First-principles data

## o-hafnium oxide (#29), indium-for-hafnium substitution, charge +1, spin 1, about C1 symmetry, nucleus: Hf with 7 O at 2.04 to 2.21 Å, 2.18 Å from the atom with the most spin
PBEsol on HSE06 geometries results
remark: a lower, rearranged state exists; the electron may be partly the host's own
Voronoi spin population of the atom: -0.011 electrons

## 4H-silicon carbide, titanium–nitrogen defect pair (Ti_Si–N_C), 4H polytype, charge 0, spin 1/2, on the hexagonal site of C and the quasi-cubic site of Si, about Cs symmetry, nucleus: Ti with 3 C at 2.01 to 2.13 Å and 1 N at 2.11 Å, part of the defect and with the most spin
HSE results
Voronoi spin population of the atom: 0.853 electrons
l = 0 projected spin population in the atom's PAW sphere: 0.007 electrons
p-orbital spin population in the atom's PAW sphere: 0.005 electrons
atomic d spin population ρd (PAW sphere): 0.792 electrons

## diamond cubic silicon, sodium–gold defect pair (Na_i–Au_Si), charge +1, spin 1/2, about Cs symmetry, nucleus: Au with 4 Si at 2.42 to 2.49 Å and 1 Na at 2.68 Å, part of the defect, 2.42 Å from the atom with the most spin
HSE results
remark: the ground state is unsure
Voronoi spin population of the atom: 0.158 electrons
l = 0 projected spin population in the atom's PAW sphere: -0.003 electrons
p-orbital spin population in the atom's PAW sphere: 0.086 electrons
atomic d spin population ρd (PAW sphere): 0.021 electrons